Calculated properties

formation of Ni(CO)₃* and CO* from Ni(CO)₄* on the Si-terminated (111) face of NiSi₂ precoated with silicon at 15.6 at./nm², 1.15 nm² cell by rev-vdW-DF2 → r(Ni···C) of the scissile bond in the transition structure 2.02 Å, transition-state imaginary-mode wavenumber with immobile slab atoms, sign dropped 14 cm-1, q_Bader(ads) at the TS -0.48 e, ZPE correction to Ea,fwd -0.03 eV